Computed values

At the PBE0@PBE level, an atomically thin sheet of Sn3S4Se2 (C2/m, No. 12) (1L) shows an ionization energy of 7.03 eV.
According to AM05, vanadium substituting for Ti in anatase TiO2 (I41/amd, No. 141) (+0.75% equibiaxial strain parallel to (001), V doping level 25%) has a net magnetic moment of the simulation cell (spin only) of 0.955 μB and a largest atomic spin magnetic moment of 0.637 μB.
At the DFT (LDA) level, an atomically thin sheet of WSSe (R3m, No. 160) (3-layer-thick film) (remark: doubtful) shows an ionization energy of 4.07 eV.
According to DFT-PBEsol, InGaO3 (Cm, No. 8) has a mean bond length at the Ga site for 4-fold coordination of 1.932 angstrom.
At the DFT-PBE level, the (010) surface of Al4As3Sb (Cm) (6.2 Å film) shows an electron affinity of 4.99 eV.
At the DFT-PBE level, a (11-20)-oriented TiSiC2 surface (P3m1, No. 156) (6.4 Å slab) shows an ionization energy of 4.51 eV.
At the DFT-PBEsol level, Co2NiSi6 (P-3m1, No. 164) shows an a of 3.759 angstrom and a unit-cell edge length c of 9.266 angstrom.
According to DFT (LDA), Ge substituting for Si (site 4 of 5) in Co4NiSi10 (C2/m, No. 12) (sublattice concentration 1/30) (remark: doubtful: it includes the strain energy of another functional's geometry) has a substitution energy E_sub of 0.66 eV.
According to DFT-PBEsol, TaNb2CN2 (P-6m2, No. 187) (at a (0001) biaxial strain of +1.5%, indices referred to the ordered structure's axes) has a near-Fermi-level density of states (DOS, window half-width ≈ 0.4 eV) of 0.400 states/eV per atom.
According to DFT-PBEsol, N substituting for O (site 2 of 2) in BaZrO3 (I4/mcm, No. 140) (N doping level: 8.33%) has a net magnetic moment of the simulation cell (spin only) of 1 μB.
According to DFT-PBEsol, the (010) surface of HfZrO4 (Pc) (15.1 Å film) has an electron affinity of 3.57 eV.
At the DFT-PBE level, a (100)-oriented TaNbN2 surface (Amm2, No. 38) (7.4 Å slab) shows a mean nearest-neighbor separation of 2.144 angstrom, a z_max − z_min of the slab's atomic positions of 5.750 angstrom and a smallest interatomic separation of 2.044 angstrom.
At the DFT-PBE level, a neutral S monovacancy (site 6 of 7) in Cd6ZnS7 (P1, No. 1) (28-atom supercell, referenced to the pure elements) (remark: doubtful: it includes the strain energy of another functional's geometry) shows a formation enthalpy of 2.20 eV.
According to revPBE, ScInAl2O6 (R3, No. 146) has an effective mass of electrons of 0.42 m₀.
At the PBE0@PBE level, a (100)-oriented KLaPdO3 surface (C2/m, No. 12) (13.0 Å slab) shows a calculated direct band gap of 3.128 eV.
According to DFT-PBEsol, Pb substituting for In (site 1 of 2) in In2GaSb3 (P3m1) (1 in 8) has a substitution energy E_sub of 0.87 eV.